Calculated properties

amorphous In-Ga-Zn-O (In:Ga:Zn = 1:2:1), Ga atom (with a share of the trapped electrons; neighbours O at 1.90, 1.90 and 1.91 Å; nearest metal In at 2.68 Å; 1.75 Å from the defect) at an O vacancy holding one H (charge -1; as H on metal; the missing O was bonded to 1 In and 2 Ga; nearest metals In at 1.6 Å, Ga at 1.7 Å, Ga at 2.0 Å, Zn at 3.4 Å and In at 3.8 Å); HSE06 ΔSCF on r2SCAN geometries (remark: not checked against measurements; a learned potential made the glass; metals trap two of the electrons, and in HSE06 such forms are almost never as stable as charge +1; without the cell's charged background, about 0.2 eV higher per unit of positive charge); core-level Ga 2p binding-energy shift (relative to its element's mean in the defect-free film) -0.51 eV
amorphous InGaZnO4 of low density (5.24 g/cm³), O atom (bonded to 2 In, 1 Ga and 1 Zn; 2.90 Å from the defect) at an O vacancy (charge 0; the missing O was bonded to 1 In, 1 Ga and 2 Zn; nearest metals Ga at 1.5 Å, In at 1.9 Å, Zn at 2.4 Å, Zn at 2.5 Å and Zn at 3.6 Å); HSE06 on r2SCAN geometries (remark: such values missed their lab check; a learned potential made the glass); quadrupole coupling C_Q of ¹⁷O -2.22 MHz
bare W(110) slab, reaction [C5H7O2]* + WCl5 → Cl* + [C5H7O2]WCl4* at a full inhibitor layer of acetylacetone (enol) (bound by Hacac → C5H7O2* + ½ H2; 2.7 per nm²), surface cell area 1.48 nm²; r2SCAN+rVV10 (remark: not checked against measurements; from a constrained structure, not a true saddle; the top may be a constrained point on the way into the layer); transition-state energy (relative to the separated reactants) -0.19 eV
gaseous tris(acetylacetonato)cobalt (Co(acac)3), C atom (bonded to 3 H and C; one of 6 alike), molecule in vacuo; RPBE ΔSCF on r2SCAN+rVV10 geometries; core-level C 1s binding energy (from the vacuum level, calibrated to one measured line) 290.26 eV; core-level C 1s binding-energy shift (relative to C bonded to 4 H in gaseous CH4) -0.58 eV
amorphous SiO2 with 4.1×10¹⁴ OH/cm², reaction O-H* + RuO4 → O-RuO3(OH)* at a full inhibitor layer of 2,2,6,6-tetramethyl-3,5-heptanedione (enol) (bound by Hthd + OH* → C11H19O2* + H2O; 1.4 per nm²), lateral cell area 1.45 nm², under 10 Pa of gas; transition-state theory on optB88-vdW//r2SCAN+rVV10 (remark: not checked against measurements; one patch of a glass that a learned potential made; the reference layer relaxed to a lower form; the slab has a lower form; with estimated vibrations); log10 of the rate constant of the reaction from the adsorbed state in s⁻¹ (250 °C) -1.1
boron nitride (BN) [F-43m, #216], point defect Al_i, [defect] = 1×10²⁰ cm⁻³, q = +3, ignoring scattering from mobile carriers; HSE06 (partly with r2SCAN force constants) + T-matrix and Boltzmann transport (remark: the same calculation in r2SCAN missed its lab check on dopants that give free carriers; the defect's scattering is probably a little low); mean phonon-defect scattering rate from the force-constant change alone (3 THz) 0.40 ns⁻¹; mean phonon-defect scattering rate from the force-constant change alone (4 THz) 1.3 ns⁻¹; mean phonon-defect scattering rate from the force-constant change alone (6 THz) 6.5 ns⁻¹; mean phonon-defect scattering rate from the force-constant change alone (8 THz) 22 ns⁻¹; mean phonon-defect scattering rate from the force-constant change alone (12 THz) 180 ns⁻¹; mean phonon-defect scattering rate from the force-constant change alone (16 THz) 290 ns⁻¹
4H-SiC(0001) with 1 ML of OH (one atop each surface Si), butanethiol adsorbed, lateral cell area 0.98 nm², under 10 Pa of gas; transition-state theory on rev-vdW-DF2//r2SCAN+rVV10 (remark: not checked against measurements; on the hexagonally stacked one of this polytype's two terraces); log10 of the equilibrium fractional coverage by the intact molecule, ignoring reactions (250 °C) -9.4
gas-phase oxidative addition Pt(CH3)2(cod) + HI → PtH(CH3)2(cod)I, cod: 1,5-cyclooctadiene; PW6B95-D3(BJ)//ωB97X-D3(BJ) (remark: the same calculation in ωB97M-V missed its lab check on transition metals' reaction enthalpies; a species has a lower, rearranged form; the path may end in a higher isomer of the product); reaction enthalpy at 298 K -36.2 kJ/mol